Na2BaSnS4 [I-42m] was studied in DFT (r2SCAN), where its largest coupling of a longitudinal thickness vibration equals 2.2 % and its largest longitudinal piezoelectric stress coefficient equals 0.31 C/m². Within DFT (r2SCAN), KNaTiO3 [I4mm, no. 107] is found to have a largest coupling of a longitudinal thickness vibration of 2.2 %, a largest longitudinal piezoelectric strain coefficient of 14.7 pC/N, a largest longitudinal piezoelectric stress coefficient of 0.46 C/m², a largest transverse coefficient e31,f of a clamped film of 0.91 C/m², a largest longitudinal piezoelectric voltage coefficient of 74.2 mV m/N and a largest harvesting figure e31,f²/ε of 3.2 GPa. Within r2SCAN+rVV10, cubic Na3PSe4 is found to have a largest coupling of a longitudinal thickness vibration of 23.6 %, a largest longitudinal piezoelectric stress coefficient of 0.96 C/m², a largest transverse coefficient e31,f of a clamped film of 1.43 C/m², a largest harvesting figure e31,f²/ε of 14.8 GPa, a hydrostatic piezoelectric coefficient of 0.0 pC/N and a largest coupling of a shear thickness vibration of 61.1 %. Within DFT (r2SCAN), ordered Na0.5Li0.5Br [Pmc2_1, no. 26] is found to have a largest coupling of a longitudinal thickness vibration of 14.4 %, a largest longitudinal piezoelectric strain coefficient of 61.9 pC/N, a largest longitudinal piezoelectric stress coefficient of 0.38 C/m², a largest longitudinal piezoelectric voltage coefficient of 849.8 mV m/N, a hydrostatic piezoelectric coefficient of 2.6 pC/N and a largest piezoelectric shear coefficient of 81.7 pC/N.